transition-state theory on ωB97M-V//r2SCAN+rVV10 run on β-Si3N4(0001) with mixed OH/NH termination (6.0 and 6.0 groups per nm², respectively), methoxo(methyl)bis(methylcyclopentadienyl)hafnium adsorbed, 1.50 nm² cell, gas at 10 Pa (remark: not checked against measurements; the slab has a lower form) finished: common logarithm of the fraction of sites occupied by the intact molecule at equilibrium at 250 °C, disregarding reactions = -5.1
transition-state theory on HSE06-D3(BJ)//r2SCAN+rVV10 run on OH-covered m-HfO2(-111) (terminal hydroxyls: 2.3 nm⁻², bridging hydroxyls: 2.3 nm⁻²), (dimethylamino)trimethylsilane adsorbed, 1.31 nm² cell, gas at 10 Pa (remark: not checked against measurements) finished: common logarithm of the fraction of sites occupied by the intact molecule at equilibrium at 250 °C, disregarding reactions = -4.2
transition-state theory on rev-vdW-DF2//r2SCAN+rVV10 run on bare W(110) surface, bis(cyclopentadienyl)dimethylhafnium adsorbed on a full inhibitor layer of butanethiol (bound by BuSH → C4H9* + S* + ½ H2; 2.7 per nm²), 1.48 nm² cell, gas at 10 Pa (remark: not checked against measurements; with estimated vibrations) finished: common logarithm of the fraction of sites occupied by the intact molecule at equilibrium at 250 °C, disregarding reactions = -8.2
transition-state theory on rev-vdW-DF2//r2SCAN+rVV10 run on amorphous Al2O3 with 7.2 OH per nm², H2 adsorbed on a full inhibitor layer of (diethylamino)trimethylsilane (bound by SiMe3(NEt2) + H* → SiC3H9* + C4H11N; 2.7 per nm²), 1.11 nm² cell, gas at 10 Pa (remark: r2SCAN+rVV10 missed its lab check on layers' densities and losses; one patch of a glass that a learned potential made; the slab has a lower form) finished: common logarithm of the fraction of sites occupied by the intact molecule at equilibrium at 250 °C, disregarding reactions = -8.0
transition-state theory on rev-vdW-DF2//r2SCAN+rVV10 run on a-SiO2 in the dried state (surface concentration of free OH: 1.4/nm²) with Si sites that are strained and exposed, SnCl4 adsorbed, 1.45 nm² cell, gas at 10 Pa (remark: not checked against measurements; one patch of a glass that a learned potential made; the slab has a lower form) finished: common logarithm of the fraction of sites occupied by the intact molecule at equilibrium at 250 °C, disregarding reactions = -7.2
transition-state theory on rev-vdW-DF2//r2SCAN+rVV10 run on bare Mo(110) surface, benzotriazole adsorbed, 1.12 nm² cell, gas at 10 Pa (remark: this method missed its lab check on desorption) finished: common logarithm of the fraction of sites occupied by the intact molecule at equilibrium at 250 °C, disregarding reactions = 0.0
transition-state theory on r2SCAN+rVV10 run on bare Ru(0001) surface, bis(ethylcyclopentadienyl)ruthenium adsorbed on a full inhibitor layer of HCOOH (bound by HCOOH → CHO2* + ½ H2; 7.6 per nm²), less one molecule per cell,, 1.57 nm² cell, gas at 10 Pa (remark: not checked against measurements; with estimated vibrations) finished: common logarithm of the fraction of sites occupied by the intact molecule at equilibrium at 250 °C, disregarding reactions = -6.6
transition-state theory on optB88-vdW//r2SCAN+rVV10 run on bare Cu(111), bis(ethylcyclopentadienyl)ruthenium adsorbed on a full inhibitor layer of 1-octanethiol (bound by OctSH → C8H17S* + ½ H2; 6.1 per nm²), less one molecule per cell,, 1.48 nm² cell, gas at 10 Pa (remark: not checked against measurements; with estimated vibrations) finished: common logarithm of the fraction of sites occupied by the intact molecule at equilibrium at 250 °C, disregarding reactions = -6.7
transition-state theory on rev-vdW-DF2//r2SCAN+rVV10 run on Si0.5Ge0.5(100), with OH on each dimer's Si and H on its Ge, on alternate sides of the row, aniline adsorbed, 1.22 nm² cell, gas at 10 Pa (remark: not checked against measurements; one random arrangement of the alloy) finished: common logarithm of the fraction of sites occupied by the intact molecule at equilibrium at 250 °C, disregarding reactions = -7.3
transition-state theory on r2SCAN+rVV10 run on clean (100)-oriented TiN surface, bis(ethylcyclopentadienyl)ruthenium adsorbed on a full inhibitor layer of chlorotrimethylsilane (bound by SiMe3Cl → SiC3H9* + Cl*; 2.2 per nm²), less one molecule per cell,, 1.78 nm² cell, gas at 10 Pa (remark: not checked against measurements; with estimated vibrations) finished: common logarithm of the fraction of sites occupied by the intact molecule at equilibrium at 250 °C, disregarding reactions = -0.2
transition-state theory on r2SCAN+rVV10 run on bare C54 TiSi2(001) surface, tricarbonyl(trimethylenemethane)ruthenium adsorbed on a full inhibitor layer of acetic acid (bound by AcOH → C2H3O2* + H*; 3.2 per nm²), less one molecule per cell,, 1.57 nm² cell, gas at 10 Pa (remark: not checked against measurements; the slab has a lower form; with estimated vibrations) finished: common logarithm of the fraction of sites occupied by the intact molecule at equilibrium at 250 °C, disregarding reactions = -9.3
transition-state theory on HSE06-D3(BJ)//r2SCAN+rVV10 run on Si(100)-(2×1) with two Cl per dimer, one on each dimer atom, Mo(CO)6 adsorbed, 1.18 nm² cell, gas at 10 Pa (remark: not checked against measurements) finished: common logarithm of the fraction of sites occupied by the intact molecule at equilibrium at 250 °C, disregarding reactions = -9.6
transition-state theory on optB88-vdW//r2SCAN+rVV10 run on a-Ta2O5 (4.7 OH/nm²), tetrakis(dimethylamido)hafnium adsorbed on a full inhibitor layer of aniline (bound by aniline + OH* → C6H6N* + H2O; 3.9 per nm²), 1.27 nm² cell, gas at 10 Pa (remark: not checked against measurements; one patch of a glass that a learned potential made; the slab has a lower form; with estimated vibrations) finished: common logarithm of the fraction of sites occupied by the intact molecule at equilibrium at 250 °C, disregarding reactions = -6.4